DFT results

With HSE06, we obtain for the sodium copper aluminum selenide NaCuAl<sub>2</sub>Se<sub>4</sub> [I-42m, No. 121] a computed bandgap of 2.24 eV.